Sc-substituted Pbca ZrO2 (antipolar orthorhombic), Sc/(all cations) = 6.25%, compensating O vacancy site fraction = 1.56%, -1% biaxial strain relative to the polar phase's (111) plane, lowest-energy orientation for this phase, one Zr30Sc2O63 SQS cell / r²SCAN (remark: not checked against measurements) / min(apc, bpc, cpc): 5.028 Å / second-longest pseudocubic lattice parameter: 5.100 Å / largest of the three pseudocubic cell lengths: 5.242 Å
tetragonal P42/nmc Hf0.5Zr0.5O2 with Si substituting 6.25% of the cations, -2% biaxial strain relative to the polar phase's (111) plane, lowest-energy orientation for this phase, one Hf15Zr15Si2O64 SQS cell / PBEsol (remark: not checked against measurements; the tetragonal cell is distorted, and is tetragonal only on average) / min(apc, bpc, cpc): 5.045 Å / second-longest pseudocubic lattice parameter: 5.084 Å / largest of the three pseudocubic cell lengths: 5.208 Å
monoclinic (P21/c) HfO2 with Y on 12.5% of the cation sites and compensating vacancies on 3.12% of the O sites, with the dopants clustered on neighbouring sites, fully relaxed Hf28Y4O62 supercell / LDA (remark: not checked against measurements) / min(apc, bpc, cpc): 5.106 Å / second-longest pseudocubic lattice parameter: 5.152 Å / largest of the three pseudocubic cell lengths: 5.256 Å
monoclinic (P21/c) Hf0.5Zr0.5O2 with Sc on 12.5% of the cation sites and Ta on 12.5% of the cation sites, stress-free, one quasi-random Hf12Zr12Sc4Ta4O64 cell / LDA (remark: not checked against measurements) / min(apc, bpc, cpc): 5.037 Å / second-longest pseudocubic lattice parameter: 5.136 Å / largest of the three pseudocubic cell lengths: 5.199 Å
monoclinic (P21/c) HfO2 with La on 12.5% of the cation sites and compensating vacancies on 3.12% of the O sites, with the dopants clustered on neighbouring sites, fully relaxed Hf28La4O62 supercell / HSE06 (remark: not checked against measurements; the monoclinic phase is strongly distorted) / min(apc, bpc, cpc): 5.191 Å / second-longest pseudocubic lattice parameter: 5.211 Å / largest of the three pseudocubic cell lengths: 5.379 Å
P21/c Hf0.5Zr0.5O2 with 12.5% of the cations replaced by Al, charge-balanced by O vacancies at 3.12% site concentration, -2% biaxial strain relative to the polar phase's (111) plane, lowest-energy orientation for this phase, one Hf14Zr14Al4O62 SQS cell / r²SCAN+rVV10 (remark: not checked against measurements; the monoclinic phase is strongly distorted) / min(apc, bpc, cpc): 5.039 Å / second-longest pseudocubic lattice parameter: 5.098 Å / largest of the three pseudocubic cell lengths: 5.279 Å
centrosymmetric orthorhombic (Pbcn) HfO2 with Si dopants on 6.25% of the metal sites, zero pressure, one Hf30Si2O64 SQS / r²SCAN (remark: not checked against measurements) / min(apc, bpc, cpc): 4.868 Å / second-longest pseudocubic lattice parameter: 5.162 Å / largest of the three pseudocubic cell lengths: 5.670 Å
tetragonal P42/nmc ZrO2 with Si substituting 6.25% of the cations, -2% biaxial strain relative to the polar phase's (001) plane, lowest-energy orientation for this phase, one Zr30Si2O64 SQS cell / PBEsol (remark: not checked against measurements) / min(apc, bpc, cpc): 4.938 Å / second-longest pseudocubic lattice parameter: 5.095 Å / largest of the three pseudocubic cell lengths: 5.184 Å
monoclinic (P21/c) ZrO2 with La on 6.25% of the cation sites and compensating vacancies on 1.56% of the O sites, clamped to the polar phase's (111) plane at +3% biaxial strain, in its own lowest orientation, one quasi-random Zr30La2O63 cell / r²SCAN (remark: not checked against measurements) / min(apc, bpc, cpc): 5.054 Å / second-longest pseudocubic lattice parameter: 5.219 Å / largest of the three pseudocubic cell lengths: 5.392 Å
Hf0.5Zr0.5O2:Gd,Ga (antipolar Pbca, Gd = 3.12% of cations, Ga = 3.12% of cations, compensating V_O = 1.56% of O sites), zero pressure, one Hf15Zr15GdGaO63 SQS / r²SCAN+rVV10 (remark: not checked against measurements) / min(apc, bpc, cpc): 5.021 Å / second-longest pseudocubic lattice parameter: 5.080 Å / largest of the three pseudocubic cell lengths: 5.237 Å
charge-compensated Sr-doped tetragonal Hf0.5Zr0.5O2 (P42/nmc) with Sr on 3.12% of cation sites and vacancies on 1.56% of O sites, -1% biaxial strain relative to the polar phase's (001) plane, lowest-energy orientation for this phase, one Zr16Hf15SrO63 SQS cell / LDA (remark: not checked against measurements) / min(apc, bpc, cpc): 4.953 Å / second-longest pseudocubic lattice parameter: 5.053 Å / largest of the three pseudocubic cell lengths: 5.155 Å
P21/c Hf0.5Zr0.5O2 with 6.25% of the cations replaced by Ga, charge-balanced by O vacancies at 1.56% site concentration, 0% biaxial strain relative to the polar phase's (001) plane, lowest-energy orientation for this phase, one Hf15Zr15Ga2O63 SQS cell / r²SCAN+rVV10 (remark: not checked against measurements) / min(apc, bpc, cpc): 5.027 Å / second-longest pseudocubic lattice parameter: 5.243 Å / largest of the three pseudocubic cell lengths: 5.261 Å
tetragonal (P42/nmc) HfO2 with Ti on 6.25% of the cation sites, clamped to the polar phase's (001) plane at -2% biaxial strain, in its own lowest orientation, one quasi-random Hf30Ti2O64 cell / PBEsol (remark: not checked against measurements; the tetragonal cell is distorted, and is tetragonal only on average) / min(apc, bpc, cpc): 4.899 Å / second-longest pseudocubic lattice parameter: 5.114 Å / largest of the three pseudocubic cell lengths: 5.235 Å
charge-compensated La-doped tetragonal HfO2 (P42/nmc) with La on 12.5% of cation sites and vacancies on 3.12% of O sites, zero pressure, one Hf28La4O62 SQS / PBEsol (remark: not checked against measurements; the tetragonal cell is distorted, and is tetragonal only on average; nearer to cubic than to tetragonal) / min(apc, bpc, cpc): 5.128 Å / second-longest pseudocubic lattice parameter: 5.132 Å / largest of the three pseudocubic cell lengths: 5.183 Å
P21/c Hf0.5Zr0.5O2 with 6.25% of the cations replaced by Al, charge-balanced by O vacancies at 1.56% site concentration, -2% biaxial strain relative to the polar phase's (001) plane, lowest-energy orientation for this phase, one Hf15Zr15Al2O63 SQS cell / PBEsol (remark: not checked against measurements) / min(apc, bpc, cpc): 4.914 Å / second-longest pseudocubic lattice parameter: 5.126 Å / largest of the three pseudocubic cell lengths: 5.342 Å
tetragonal (P42/nmc) HfO2 with Zr on 75% of the cation sites, the dopants occupying adjacent cation planes in turn, normal to the c axis of the polar phase, fully relaxed Zr24Hf8O64 supercell / HSE06 / min(apc, bpc, cpc): 5.070 Å / second-longest pseudocubic lattice parameter: 5.070 Å / largest of the three pseudocubic cell lengths: 5.197 Å
polar orthorhombic (Pca21) Hf0.5Zr0.5O2 with Ce on 6.25% of the cation sites, clamped to the polar phase's (001) plane at -2% biaxial strain, in its own lowest orientation, one quasi-random Hf15Zr15Ce2O64 cell / r²SCAN+rVV10 (remark: not checked against measurements) / min(apc, bpc, cpc): 4.965 Å / second-longest pseudocubic lattice parameter: 5.165 Å / largest of the three pseudocubic cell lengths: 5.291 Å
Y,Ga-codoped t-Hf0.5Zr0.5O2 (P42/nmc) with 6.25% Y and 6.25% Ga on the cation sublattice and 3.12% of O sites vacant for charge compensation, zero pressure, one Hf14Zr14Y2Ga2O62 SQS / HSE06 (remark: not checked against measurements; the tetragonal cell is distorted, and is tetragonal only on average) / min(apc, bpc, cpc): 5.081 Å / second-longest pseudocubic lattice parameter: 5.095 Å / largest of the three pseudocubic cell lengths: 5.161 Å
tetragonal P42/nmc HfO2 with Ce substituting 12.5% of the cations, +2% biaxial strain relative to the polar phase's (111) plane, lowest-energy orientation for this phase, one Hf28Ce4O64 SQS cell / r²SCAN+rVV10 (remark: not checked against measurements; the tetragonal cell is distorted, and is tetragonal only on average) / min(apc, bpc, cpc): 5.125 Å / second-longest pseudocubic lattice parameter: 5.152 Å / largest of the three pseudocubic cell lengths: 5.246 Å
antipolar ZrO2, orthorhombic, SG 61 (Pbca), lattice-matched to the polar phase's (001) plane under -1% biaxial strain, in its own preferred orientation by energy / PBEsol (remark: not checked against measurements) / min(apc, bpc, cpc): 5.000 Å / second-longest pseudocubic lattice parameter: 5.095 Å / largest of the three pseudocubic cell lengths: 5.204 Å
antipolar orthorhombic (Pbca) HfO2 with Al on 6.25% of the cation sites and compensating vacancies on 1.56% of the O sites, with the dopants filling adjacent cation planes in turn, normal to the polar phase's c axis, fully relaxed Hf30Al2O63 supercell / r²SCAN (remark: not checked against measurements) / min(apc, bpc, cpc): 4.993 Å / second-longest pseudocubic lattice parameter: 5.048 Å / largest of the three pseudocubic cell lengths: 5.200 Å
monoclinic (P21/c) Hf0.5Zr0.5O2 with uncompensated vacancies on 4.69% of the O sites, stress-free, one quasi-random Hf16Zr16O61 cell / PBEsol (remark: not checked against measurements) / min(apc, bpc, cpc): 5.099 Å / second-longest pseudocubic lattice parameter: 5.202 Å / largest of the three pseudocubic cell lengths: 5.242 Å
Ge-doped antipolar o-ZrO2 (Pbca) with Ge on 6.25% of cation sites and 1.56% of O sites vacant without charge compensation, zero pressure, one Zr30Ge2O63 SQS / LDA (remark: not checked against measurements) / min(apc, bpc, cpc): 4.983 Å / second-longest pseudocubic lattice parameter: 5.034 Å / largest of the three pseudocubic cell lengths: 5.198 Å
tetragonal (P42/nmc) ZrO2 with Y on 6.25% of the cation sites, compensating vacancies on 1.56% of the O sites and uncompensated vacancies on 3.12% of the O sites, stress-free, one quasi-random Zr30Y2O61 cell / r²SCAN (remark: not checked against measurements) / min(apc, bpc, cpc): 5.102 Å / second-longest pseudocubic lattice parameter: 5.113 Å / largest of the three pseudocubic cell lengths: 5.192 Å
monoclinic (P21/c) ZrO2 with C on 6.25% of the cation sites, stress-free, one quasi-random Zr30C2O64 cell / LDA (remark: not checked against measurements) / min(apc, bpc, cpc): 5.120 Å / second-longest pseudocubic lattice parameter: 5.132 Å / largest of the three pseudocubic cell lengths: 5.274 Å
P21/c ZrO2 with 6.25% of the cations replaced by Gd, charge-balanced by O vacancies at 1.56% site concentration, +3% biaxial strain relative to the polar phase's (001) plane, lowest-energy orientation for this phase, one Zr30Gd2O63 SQS cell / r²SCAN (remark: not checked against measurements) / min(apc, bpc, cpc): 5.159 Å / second-longest pseudocubic lattice parameter: 5.252 Å / largest of the three pseudocubic cell lengths: 5.451 Å
antipolar HfO2 (Pbca, No. 61) with 9.38% N occupancy of the anion positions and 4.69% of the O positions unoccupied to compensate, fully relaxed Hf32O55N6 supercell / LDA (remark: not checked against measurements) / min(apc, bpc, cpc): 4.989 Å / second-longest pseudocubic lattice parameter: 5.029 Å / largest of the three pseudocubic cell lengths: 5.110 Å
vacancy-compensated La-doped Pca2₁ Hf0.5Zr0.5O2, La on 6.25% of cation sites and vacancies on 1.56% of O sites, -2% biaxial strain relative to the polar phase's (111) plane, lowest-energy orientation for this phase, one Hf15Zr15La2O63 SQS cell / LDA (remark: not checked against measurements) / min(apc, bpc, cpc): 4.990 Å / second-longest pseudocubic lattice parameter: 5.041 Å / largest of the three pseudocubic cell lengths: 5.176 Å
P21/c Hf0.5Zr0.5O2 with 12.5% of the cations replaced by Ga, charge-balanced by O vacancies at 3.12% site concentration, +2% biaxial strain relative to the polar phase's (111) plane, lowest-energy orientation for this phase, one Hf14Zr14Ga4O62 SQS cell / r²SCAN+rVV10 (remark: not checked against measurements) / min(apc, bpc, cpc): 4.917 Å / second-longest pseudocubic lattice parameter: 5.128 Å / largest of the three pseudocubic cell lengths: 5.311 Å
monoclinic (P21/c) HfO2 with Sc on 3.12% of the cation sites and Nb on 3.12% of the cation sites, stress-free, one quasi-random Hf30ScNbO64 cell / PBEsol (remark: not checked against measurements) / min(apc, bpc, cpc): 5.092 Å / second-longest pseudocubic lattice parameter: 5.170 Å / largest of the three pseudocubic cell lengths: 5.267 Å
Ti-alloyed polar Pca2₁ Hf0.5Zr0.5O2 with Ti on 6.25% of cation sites, -3% biaxial strain relative to the polar phase's (111) plane, lowest-energy orientation for this phase, one Hf15Zr15Ti2O64 SQS cell / LDA (remark: not checked against measurements) / min(apc, bpc, cpc): 4.933 Å / second-longest pseudocubic lattice parameter: 4.943 Å / largest of the three pseudocubic cell lengths: 5.117 Å
vacancy-compensated Ba-doped Pca2₁ ZrO2, Ba on 3.12% of cation sites and vacancies on 1.56% of O sites, +1% biaxial strain relative to the polar phase's (001) plane, lowest-energy orientation for this phase, one Zr31BaO63 SQS cell / r²SCAN+rVV10 (remark: not checked against measurements) / min(apc, bpc, cpc): 5.043 Å / second-longest pseudocubic lattice parameter: 5.113 Å / largest of the three pseudocubic cell lengths: 5.344 Å